Calculated properties

Q: What does ωB97M-V/C-PCM//B3LYP-D4 give for HF/HCl-induced Si–O scission in Si(OSiH3)(OH)F-OSiH3 (a cluster mimicking SiO2) in aqueous medium (associative mechanism, 3 additional explicit waters, preformed etchant complex at 1 mol/L) (remark: this method missed its lab check; in ωB97M-V/SMD it lies below a neighboring minimum, so is no barrier from that side)?
A: The Gibbs free energy of the second transition state (H transfer) relative to the separated reactants at 25 °C is 44.4 kJ/mol.

Task: estimate the r2SCAN-D4/SMD//B3LYP-D4 result for the aqueous cleavage of the Si-N bond of Si(OH)2F-NHSiH3 (a cluster model of silicon nitride) by HO2⁻ (keeping its O-O bond) (3 further explicit waters, etchant at 1 mol/L, associative path) (remark: this method missed its lab check; in ωB97M-V/SMD it lies below a neighboring minimum, so is no barrier from that side).
Answer: Gibbs free energy of the second transition state (H transfer) relative to the separated reactants at 25 °C -3.3 kJ/mol